Calculated properties

MnFeF5 in C2/c, element: Mn / r²SCAN+U+V / average Hubbard interaction ⟨U⟩ by the linear-response (LR) method at the r2SCAN level 5.95 eV / average metal–ligand intersite Hubbard V from linear response (r2SCAN) 1.11 eV